First-principles data

Cs3Sc2ZrTe6 (C2/m) | r²SCAN+rVV10 | Sc local moment: 0.04 μ_B | Zr local moment: 0.17 μ_B